Computed values

C9H13EuN4O9 (P-1, triclinic) by r²SCAN+rVV10 => elastic constant C45 1.6 GPa, elastic constant C46 6.6 GPa, elastic constant C56 1.7 GPa